- gaseous Co(OH), name: hydroxocobalt: ωB97X-D3(BJ) Co–O distance 1.777 Å
- gaseous CoO⁺, quintet, cation of: cobalt monoxide: ωB97X-D3(BJ) Co–O distance 1.627 Å
- gas-phase protolysis CoCp(CO)2 + CH3OH → Co(CH3O)(CO)2 + CpH: ωB97X-D3(BJ) new Co–O bond length in the first product 1.79 Å, Mayer bond order between the newly bonded Co and O atoms in the first product 0.81, charge on Co in the first product from Hirshfeld population analysis 0.22 e, new H–C bond length in the second product 1.11 Å, second-product Mayer bond order for the newly created H–C bond 0.92
- gaseous CoOBr2, name: dibromooxocobalt: ωB97X-D3(BJ) Co–O distance 1.564 Å, centre-to-ligand Co–Br distance 2.217 Å, angle subtended at Co by two Br atoms 145 deg, smallest bromine–cobalt–oxygen angle 107 deg, max. bond angle Br-Co-O 108 deg